aluminum monoxycarbide [I-42d, #122] by PBEsol => enthalpy of formation -1.25 eV/atom
IrPdZr6 [I4/mmm, #139] by HSE06 => enthalpy of formation -0.46 eV/atom